DFT results

With r2SCAN+D3, we obtain for amorphous As21Ge10Ga9Te60 (remark: a learned potential made the glass) an energy of formation per atom of 0.0113 eV per atom.

Calculations on a-GaSbTe (atomic ratio Ga:Sb:Te = 15:25:60) with r2SCAN+D3 (remark: a learned potential made the glass) yield an energy of formation per atom of -0.108 eV per atom.

Calculations on a-La–Si–Al–O (18.9 at.% La, 10.6 at.% Si, 8.3 at.% Al and 62.1 at.% O) with r2SCAN (remark: a learned potential made the glass) yield an energy of formation per atom of -3.391 eV per atom.

Calculations on a-GeAsSbSe (atomic ratio Ge:As:Sb:Se = 11.5:12:24:52.5) with r2SCAN+D3 (remark: a learned potential made the glass) yield an energy of formation per atom of -0.124 eV per atom.

Calculations on a-Si–Al–Y–Ta–O–N (14.7 at.% Si, 11.3 at.% Al, 7.2 at.% Y, 4.5 at.% Ta, 49.8 at.% O and 12.5 at.% N) with r2SCAN (remark: a learned potential made the glass) yield an energy of formation per atom of -2.725 eV per atom.

With r2SCAN+D3, we obtain for amorphous Ge33Te67 (remark: a learned potential made the glass) an energy of formation per atom of 0.0520 eV per atom.

Calculations on a-Si–Al–Mg–O (16.2 at.% Si, 13.5 at.% Al, 8.9 at.% Mg and 61.5 at.% O) with r2SCAN (remark: a learned potential made the glass) yield an energy of formation per atom of -2.982 eV per atom.

With r2SCAN+D3, we obtain for amorphous Ge31Te55.2Se13.8 (remark: a learned potential made the glass) an energy of formation per atom of 0.00665 eV per atom.

With r2SCAN, we obtain for a-Al–Si–O–N (21.2 at.% Al, 16.7 at.% Si, 55.9 at.% O and 6.2 at.% N) (remark: a learned potential made the glass) an energy of formation per atom of -2.798 eV per atom.

With r2SCAN, we obtain for a-Al–Si–Ta–O (25.7 at.% Al, 9.3 at.% Si, 2.2 at.% Ta and 62.8 at.% O) (remark: a learned potential made the glass) an energy of formation per atom of -3.045 eV per atom.

Calculations on a-Si–Y–Al–O (15.8 at.% Si, 13.6 at.% Y, 7.4 at.% Al and 63.2 at.% O) with r2SCAN (remark: a learned potential made the glass) yield an energy of formation per atom of -3.284 eV per atom.

Calculations on amorphous As35Sb25Se40 with r2SCAN+D3 (remark: a learned potential made the glass) yield an energy of formation per atom of -0.0360 eV per atom.

With r2SCAN, we obtain for a-Si–Y–Sc–O–N (27.5 at.% Si, 6.5 at.% Y, 4.2 at.% Sc, 43.3 at.% O and 18.5 at.% N) (remark: a learned potential made the glass) an energy of formation per atom of -2.512 eV per atom.

Calculations on a-Si–Y–Al–O–N (22.8 at.% Si, 11.6 at.% Y, 5.6 at.% Al, 37.2 at.% O and 22.8 at.% N) with r2SCAN (remark: a learned potential made the glass) yield an energy of formation per atom of -2.451 eV per atom.

With r2SCAN+D3, we obtain for amorphous As39Sb20Se41 (remark: a learned potential made the glass) an energy of formation per atom of -0.0274 eV per atom.

Calculations on a-Si–Ta–Y–O (18.9 at.% Si, 9.1 at.% Ta, 4.6 at.% Y and 67.4 at.% O) with r2SCAN (remark: a learned potential made the glass) yield an energy of formation per atom of -3.03 eV per atom.